Computed values

amorphous In-Zn-O with In:Zn = 1:5, O atom (bonded to 1 In and 3 Zn; 3.07 Å from the defect) at an O vacancy holding one H (charge +1; as H on metal; the missing O was bonded to 4 Zn; nearest metals Zn at 1.9 Å, Zn at 2.0 Å, Zn at 2.2 Å, Zn at 2.3 Å and Zn at 2.7 Å) / HSE06 on r2SCAN geometries (remark: such values missed their lab check; a learned potential made the glass) / ¹⁷O quadrupole coupling constant (C_Q): 1.19 MHz
amorphous In-Ga-Zn-O (In:Ga:Zn = 1:1:4), O atom (bonded to 1 In and 2 Zn; 3.03 Å from the defect) at an O vacancy holding one H (charge -1; as H on metal; the missing O was bonded to 1 In, 1 Ga and 2 Zn; nearest metals Ga at 1.9 Å, Zn at 2.1 Å, In at 2.4 Å, Zn at 2.6 Å and In at 3.3 Å) / DFT (r2SCAN) (remark: such values missed their lab check; a learned potential made the glass; it may ionize in a larger cell; metals trap two of the electrons, and in HSE06 such forms are almost never as stable as charge +1) / ¹⁷O quadrupole coupling constant (C_Q): 5.57 MHz / electric field gradient asymmetry parameter: 0.59